{"compound": "pyrite-type MgO2", "system": "Nb substitutional on Mg (Nb_Mg), on 1 of 8 sublattice sites", "method": "PBEsol", "total magnetic moment per cell [μ_B]": 3, "largest local magnetic moment (spin contribution) [μ_B]": 0.593}
{"compound": "BiMnMg14", "space_group": "P-6m2", "system": "neutral vacancy on the Mg sublattice (V_Mg) (next to 2 Bi and 10 Mg), 32 atoms per supercell", "method": "r2SCAN", "density of states within about 0.4 eV of the Fermi energy [states/eV per atom]": 0.431, "electron spin polarization in an energy window around EF [%]": -9.84, "total magnetic moment per cell [μ_B]": 7.889, "largest local magnetic moment (spin contribution) [μ_B]": 4.381}